Calculated properties

Compound	Symmetry	System	Theory	Cell length a [angstrom]	Lattice parameter c [angstrom]	avg. dopant–NN distance (3 neighbors) [angstrom]	Relative variation of the volume per atom [%]
Ga4TeSe2S	P3m1	P substituting for Se (site 1 of 2), 1 in 8	r²SCAN+D3(BJ)	3.785	16.01	2.317	-1.722